{"compound": "In3As2Sb(010) slab", "space_group": "Cmc21, No. 36", "system": "t_film = 11.4 Å", "method": "HSE06", "calculated energy band gap [eV]": 1.08}
{"compound": "Cd2SnSiO6", "space_group": "R3", "system": "neutral O vacancy (next to 1 Si), 40-atom cell, from the pure elements", "method": "HSE06", "E_form [eV]": 3.94}
{"compound": "Zr4GaPN2", "space_group": "P-6m2", "system": "O substituting for N, 1 in 8", "method": "r²SCAN", "unit-cell parameter a [Å]": 3.347, "c [Å]": 12.94, "average distance from the impurity site to the 6 nearest atoms [Å]": 2.333, "change in average atomic volume [%]": -0.016}
{"compound": "triclinic CaGe2O5", "system": "substitutional Ga on the Ge site (site 1 of 3), 1 in every 8 substituted", "method": "r²SCAN", "total spin moment per cell [Bohr magnetons]": 1, "maximum atom-resolved spin moment [Bohr magnetons]": 0.291}
{"compound": "V6Ga2C(101) slab", "space_group": "I4/mmm, No. 139", "system": "t_film = 4.4 Å", "method": "HSE06", "average DOS within approximately ±0.2 eV of the Fermi level [states/eV per atom]": 0.867}
{"compound": "Sc5AlN6", "space_group": "P-3m1, No. 164", "system": "neutral vacancy on the N sublattice (site 3 of 3), 48 atoms per supercell, pure elements as reference", "method": "HSE06", "remark": "doubtful: it includes the strain energy of another functional's geometry", "E_form [eV]": 3.97}
{"compound": "Mg2LaZn4(100) slab", "space_group": "I4/mmm, No. 139", "system": "t_film = 10.4 Å", "method": "PBEsol+D3(BJ)", "remark": "doubtful", "average DOS within approximately ±0.2 eV of the Fermi level [states/eV per atom]": 0.517}
{"compound": "Li2PbGeSe4(100) slab", "space_group": "I-42m, No. 121", "system": "t_film = 6.8 Å", "method": "optB86b-vdW", "remark": "doubtful: it includes the strain energy of another functional's geometry", "surface energy γ [J/m2]": 0.45}